DFT results

Within HSE06 ΔSCF on r²SCAN geometries, C on Al's site next to a vacancy of O in α-Al2O3 (space group R-3c) (charge +3, atom: Al with 5 O at 1.75 to 1.97 Å, 2.1 Å from the defect) (remark: such values missed their lab check, which had only other elements) is found to have an Al 2p core-electron binding energy shift (ΔCEBE) relative to the pristine lattice of 1.65 eV.
An Al antisite on the N site (Al_{N}) in wurtzite AlN (charge +2, atom: Al with 4 N at 1.84 to 2.06 Å and 1 Al at 2.61 Å, 4.0 Å from the defect) was studied in HSE06 ΔSCF on r²SCAN geometries (remark: such values missed their lab check, which had only other elements), where its Al 2p core-electron binding energy shift (ΔCEBE) relative to the pristine lattice equals 1.52 eV.